Simulation summary

CdHgS2 [P3m1] by HSE06 → theoretical direct gap Eg,dir 0.885 eV
IrAgCu2 [P3m1] by PET-OMAD-S (machine-learned potential) → bulk elastic modulus 183 GPa
sulvanite copper niobium sulfide by PBEsol → bulk elastic modulus 46 GPa
IrRhAl2 [P3m1] by PBEsol → electron-phonon resistivity at 300 K 15.2 μΩ cm
RuZr3N4 [I4/mmm] by r2SCAN (remark: without LO-TO splitting) → top zone-centre optical mode 573 cm⁻¹
Nb3Mo [Fm-3m] by PBEsol → volume per atom 16.8 Å^3/atom
cubic rhenium trioxide, under 10 GPa by PBEsol (remark: without LO-TO splitting) → top zone-centre optical mode 793 cm⁻¹
fluorite-type titanium hydride by PBEsol → DOS within ~0.2 eV of EF 0.564 states/eV per atom, average Fermi velocity 1.929 10⁵ m/s, Drude plasma energy ħω_p averaged over directions 2.954 eV, ρ × λ (directional average) 10.63 10⁻¹⁶ Ω m²